First-principles data

Task: estimate the rev-vdW-DF2 result for CoSnO3 [R-3].
Answer: maximum local spin moment 2.572 Bohr magnetons

Task: estimate the LDA result for TiBrCl(100) [P4/nmm] (4.4 Å film).
Answer: maximum local spin moment 1.408 Bohr magnetons

Q: What does LDA+U give for Co$_3$Zn$_2$O$_8$ (cobalt zinc oxide) [P6$_3$mc]?
A: The maximum local spin moment is 0.749 Bohr magnetons.

Task: estimate the PBEsol result for FeIn$_2$O$_4$ (iron indium oxide) [Fd$\bar{3}$m].
Answer: maximum local spin moment 3.496 Bohr magnetons

Q: What does r²SCAN give for Hg substituting for Ga in InCuGa2O4 [P-6m2] (1 in 8)?
A: The maximum local spin moment is 0.125 Bohr magnetons.

Q: What does r2SCAN+rVV10 give for Zn$_2$Al$_3$CrS$_8$ (zinc aluminum chromium sulfide) [R$\bar{3}$m]?
A: The maximum local spin moment is 2.733 Bohr magnetons.

Task: estimate the PBEsol result for a (100)-oriented surface of K$_4$IrO$_4$ (potassium iridium oxide) [I4/m] (7.8 Å film).
Answer: maximum local spin moment 1.076 Bohr magnetons

Q: What does LDA give for a (001)-oriented surface of EuTe (europium telluride) [Fm$\bar{3}$m] (6.4 Å film)?
A: The maximum local spin moment is 6.819 Bohr magnetons.

Task: estimate the r²SCAN result for a free-standing 2D crystal of TiBr$_3$ (titanium bromide).
Answer: maximum local spin moment 0.905 Bohr magnetons

Q: What does PBE give for a N$_\text{O}$ center (site 5 of 5) in NbVO$_5$ (niobium vanadium oxide) [Cc] (5% N) (remark: doubtful)?
A: The maximum local spin moment is 0.485 Bohr magnetons.

Q: What does WC give for a Ti$_\text{In}$ center in NaInSe$_2$ (sodium indium selenide) [R$\bar{3}$m] (14.3% Ti)?
A: The maximum local spin moment is 0.553 Bohr magnetons.

Task: estimate the r2SCANh result for a Bi$_\text{Te}$ center (next to 4 Cd) in Cd$_2$HgTe$_3$ (cadmium mercury telluride) [I$\bar{4}$m2] (1 in 15).
Answer: maximum local spin moment 0.247 Bohr magnetons